At the DFT (PBEsol) level, thallium bismuth sulfide (space group R-3m) shows an a of 4.085 Å and a c lattice constant of 21.70 Å. Measurements on it find a = 4.1, c = 21.9 Å (x-ray diffraction).